DFT results

Compound, Symmetry, Method, Result, measured
sodium rubidium sulfide NaRbS, P42/mmc, MN15-L, m_e* 0.35 mₑ, -
R-phase BiFeO3, -, SCAN+rVV10, largest on-site spin moment 3.957 μB, "ordered moment = 3.75 μB (R3c, for Fe)"